HISS predicts that an O vacancy near the interface of m-HfO2(001) on a-SiO2 (within a-SiO2, 6.2 Å beyond interface 1, first shell of 2 Si) (remark: one site in one model; a metastable level in HSE06; the same calculation in HSE06 missed its lab check) has an ε(+1/0) − E_VBM (monoclinic HfO2) of 1.70 eV.